## Ru [P6_3/mmc], pair of substitutional aluminum (replacing ruthenium) and interstitial boron atoms, 96-site supercell, pair separation 3.56 Å, 2 common host neighbors, B coordinated by 6 Ru
DFT-r2SCAN results
relaxation volume change ΔV_rel on pairing: -0.1 Å3
maximum host-atom displacement: 0.13 Å
q_Bader(Al): 2.00 e
minimum Al-Ru distance: 2.65 Å
off-centre shift of aluminum relative to its lattice site: 0.01 Å
q_Bader(B): -0.04 e